Computed values

wurtzite GaN (P63mc), Ca on Ga's site next to Fe on Ga's site, charge -1, spin 5/2, about Cs symmetry, nucleus: Ga with 4 N at 1.90 to 1.96 Å, 3.21 Å from the atom with the most spin, mean of 2 alike by HSE06 → ⁶⁹Ga nuclear quadrupole coupling eQV_zz/h -10.1 MHz, EFG asymmetry (Vxx − Vyy)/Vzz 0.84, spin-up minus spin-down electron count in the atom's Voronoi cell 0.015 electrons, s-orbital spin population in the atom's PAW sphere 0.003 electrons, p-orbital spin population in the atom's PAW sphere 0.009 electrons, d-orbital spin population in the atom's PAW sphere 0.005 electrons